Calculated properties

Task: estimate the DFT-r2SCAN result for wurtzite-derived Mg$_2$PN$_3$ (remark: without LO-TO splitting).
Answer: top zone-centre optical mode 1003 cm⁻¹

Task: estimate the PET-OMAD-S (machine-learned potential) result for TiMgNa$_2$Te$_4$ in P2/m.
Answer: incompressibility 33 GPa

Task: estimate the DFT-PBEsol result for Sr$_3$BaLi$_4$P$_4$ in C2/m.
Answer: polycrystalline shear wave velocity 3.254 km/s and elastic-constant Debye temperature T$_D$ 379.3 K

Q: What does N12 give for Al$_4$BAs$_3$P$_2$ in R3m (remark: doubtful: it includes the strain energy of another functional's geometry)?
A: The E$_{form}$ is -0.23 eV atom⁻¹.

Task: estimate the LAK result for Ba2SrNa in F-43m (on the lattice of Ba2SrCa).
Answer: DOS near E$_F$ (about ±0.2 eV) 1.446 states/eV per atom

Q: What does DFT-PBEsol give for MgCaSrPAs in Cmc2$_1$?
A: The mean atomic volume is 25.2 Å^3/atom.

Q: What does DFT-HSE06 give for RuCo$_3$Sr$_8$ in Pm-3m (fixed Sr$_8$RuIr$_3$ cell)?
A: The calculated bandgap energy is 0.00 eV.

Q: What does r²SCAN+rVV10 give for LuMgNO in P4/mmm?
A: The mean atomic volume is 11.8 Å^3/atom.

Task: estimate the DFT-PBEsol result for Hg$_2$CdMgSe$_4$ in Cm.
Answer: mean atomic volume 28.0 Å^3/atom

Task: estimate the DFT (LDA) result for GaLaOS$_2$ in Pbcm (remark: doubtful: it includes the strain energy of another functional's geometry).
Answer: E$_{form}$ -2.10 eV atom⁻¹

Task: estimate the DFT-r2SCAN result for AgCuHf in I4mm.
Answer: DOS near E$_F$ (about ±0.2 eV) 0.548 states/eV per atom, average Fermi velocity 2.730 10⁵ m/s, free-carrier plasma energy averaged over all directions 3.086 eV, ω$_p$ (basal plane) 3.344 eV, Drude plasma energy ħω_p along the c axis 2.490 eV and mean ρ$_0$ × λ over crystal directions 19.55 10⁻¹⁶ Ω m²

Task: estimate the DFT (LDA) result for SrPb$_2$BaO$_4$ in P4/mmm.
Answer: incompressibility 104 GPa